At the vdW-DF-C09 level, ZrTaNbRu<sub>3</sub> (#99) (remark: doubtful: it includes the strain energy of another functional's geometry) shows a formation energy per atom of -0.37 eV/atom.

According to PBE0, delafossite CuAlO<sub>2</sub> (#166) has a calculated electronic band gap of 4.24 eV.